Computed values

vdW-DF-cx predicts that Ba4C4BrCl in C2, No. 5 (remark: doubtful: the average over energy may be far from the value at the Fermi level itself, and can even change the other way) has a near-Fermi-level density of states (DOS, window half-width ≈ 0.4 eV) of 0.355 states/eV per atom.
DFT-HSE06 gives zirconium replacing titanium in Ti6Pt7Al16 in Fm-3m, No. 225 (1 out of 6) a near-Fermi-level density of states (DOS, window half-width ≈ 0.4 eV) of 0.223 states/eV per atom.
DFT-HSE06 predicts that copper replacing zinc in Ti3ZnN in Cmcm, No. 63 (16.7% Cu doping) has a near-Fermi-level density of states (DOS, window half-width ≈ 0.4 eV) of 0.462 states/eV per atom.
DFT-r2SCAN gives scandium replacing vanadium in pyrochlore Y2V2O7 (1 out of 8) (remark: doubtful: the average over energy may be far from the value at the Fermi level itself, and can even change the other way) a near-Fermi-level density of states (DOS, window half-width ≈ 0.4 eV) of 0.199 states/eV per atom.
DFT-HSE06 gives niobium replacing scandium in Sc2ZnAl3 in R-3m, No. 166 (1 out of 8) a near-Fermi-level density of states (DOS, window half-width ≈ 0.4 eV) of 0.491 states/eV per atom.
DFT-HSE06 gives a neutral rhodium-on-iron antisite in SrFeRhAs2 in I-4m2, No. 119 (supercell size: 25 atoms) a near-Fermi-level density of states (DOS, window half-width ≈ 0.4 eV) of 0.304 states/eV per atom.
DFT-PBEsol predicts that Pd2AuCu9 in P4/mmm has a near-Fermi-level density of states (DOS, window half-width ≈ 0.4 eV) of 0.307 states/eV per atom.
DFT-r2SCAN predicts that tantalum replacing scandium in ScRuGa5 in P4/mmm, No. 123 (1 out of 4) has a near-Fermi-level density of states (DOS, window half-width ≈ 0.4 eV) of 0.345 states/eV per atom.
N12 gives a neutral rhodium vacancy in TaRhCu4 in F-43m, No. 216 (supercell size: 24 atoms) a near-Fermi-level density of states (DOS, window half-width ≈ 0.4 eV) of 0.455 states/eV per atom.
LDA (VWN) predicts that a neutral tantalum vacancy (site 3 of 3) in Zr3Ta5C8 in C2/m, No. 12 (supercell size: 48 atoms) has a near-Fermi-level density of states (DOS, window half-width ≈ 0.4 eV) of 0.294 states/eV per atom.
DFT-PBEsol predicts that indium replacing magnesium (next to 8 Mg) in Mg14YSc in P4/mmm, No. 123 (3.57% In doping) has a near-Fermi-level density of states (DOS, window half-width ≈ 0.4 eV) of 0.536 states/eV per atom.
mBEEF predicts that a neutral platinum vacancy (next to 4 Mg and 8 Pt) in MgPt6Sn in P4/mmm, No. 123 (supercell size: 32 atoms) has a near-Fermi-level density of states (DOS, window half-width ≈ 0.4 eV) of 0.610 states/eV per atom.